crystal	case	method	remark	lower bound of log10 of the TiN(100)-to-SiO₂ uptake-rate ratio at 250 °C	lower bound of log10 of the TiN(100)-to-SiO₂ uptake-rate ratio at 400 °C	lower bound of log10 of the TiN(100)-to-SiO₂ uptake-rate ratio at 550 °C	upper limit of lg(R_TiN(100)/R_SiO₂) at T = 250 °C	upper limit of lg(R_TiN(100)/R_SiO₂) at T = 400 °C	upper limit of lg(R_TiN(100)/R_SiO₂) at T = 550 °C
TiN(100) (bare) versus OH-terminated a-SiO₂ at 4.1 per nm²	initial uptake of MoOCl4 after the inhibitor butanethiol (100 Pa; a full layer wherever it stays), P_prec = 10 Pa	transition-state theory on optB88-vdW//r2SCAN+rVV10 (no better than guessing on published processes)	r2SCAN+rVV10 missed its lab check on sticking probabilities; first steps on ideal surfaces, not a film's selectivity; one patch of a glass that a learned potential made; the limits are for a further step that takes 1 s or no time; the slab has a lower form; this approach missed its lab check on selectivity; uptake on TiN(100) is rough	-20.0	-18.4	-17.5	-14.4	-11.5	-9.5